DFT results

| crystal | space group | system | method | remark | result |
|---|---|---|---|---|---|
| alpha-Al2O3 | R-3c | complex formed by carbon replacing oxygen and copper at an interstitial site, charge +1, spin 1, about C1 symmetry, nucleus: O with 4 Al at 1.92 to 2.07 Å and 1 Cu at 2.10 Å, 2.8 Å from the atom with the most spin | HSE06 | - | ¹⁷O isotropic hyperfine coupling constant -20.0 MHz; anisotropic part b of the ¹⁷O hyperfine interaction (A∥ = a_iso + 2b) -4.86 MHz; ¹⁷O quadrupolar coupling constant C_Q 1.81 MHz; electric field gradient asymmetry parameter 0.26; net spin within the atom's Voronoi cell 0.056 electrons; atomic s spin population ρ_s (PAW sphere) 0.005 electrons |
| orthorhombic HfO2 | Pca21 | complex formed by aluminum replacing hafnium and fluorine replacing oxygen, charge +1, spin 1/2, on the O site with 3 Hf at a mean 2.10 Å, about C1 symmetry, nucleus: O with 1 Al at 1.98 Å, 2 Hf at 2.08 to 2.25 Å and 1 O at 2.26 Å, 2.26 Å from the atom with the most spin | DD-PBE0 on HSE06 geometries | a lower, rearranged state exists; the electron may be partly the host's own | ¹⁷O isotropic hyperfine coupling constant -53.1 MHz; anisotropic part b of the ¹⁷O hyperfine interaction (A∥ = a_iso + 2b) -48.0 MHz; ¹⁷O quadrupolar coupling constant C_Q -3.74 MHz; net spin within the atom's Voronoi cell 0.292 electrons |
| alpha-quartz SiO2 | P3221 | silver replacing silicon, charge +1, spin 1, about C1 symmetry, nucleus: O with 2 Si at 1.60 to 1.62 Å, 5.35 Å from the atom with the most spin | r²SCAN on HSE06 geometries | a lower, rearranged state exists; may be spin-contaminated; in a test radical the isotropic part was over 25% off the all-electron value | ¹⁷O isotropic hyperfine coupling constant -2.31 MHz; anisotropic part b of the ¹⁷O hyperfine interaction (A∥ = a_iso + 2b) -5.80 MHz |
| monoclinic ZrO2 | P21/c | chromium replacing zirconium, charge +1, spin 1/2, about C1 symmetry, nucleus: O with 1 Cr at 2.03 Å and 3 Zr at 2.18 to 2.55 Å, 2.03 Å from the atom with the most spin | DD-PBE0 on HSE06 geometries | - | ¹⁷O isotropic hyperfine coupling constant 2.49 MHz; anisotropic part b of the ¹⁷O hyperfine interaction (A∥ = a_iso + 2b) -5.66 MHz; ¹⁷O quadrupolar coupling constant C_Q -3.67 MHz; net spin within the atom's Voronoi cell -0.003 electrons |